Computed values

- LiCo₂ (space group P6₃/mmc, #194), treated as non-magnetic: LDA (remark: doubtful: it includes the strain energy of another functional's geometry) E − E(FM start) 80.54 meV per Co atom
- Heusler MgNi₂In, +0.75% (001) biaxial strain: MACE-MPA-0 (machine-learned potential) energy difference ΔE with respect to the unstrained lattice 0.465 meV per atom, mean in-plane stress σ_∥ (positive = tensile) 0.680 GPa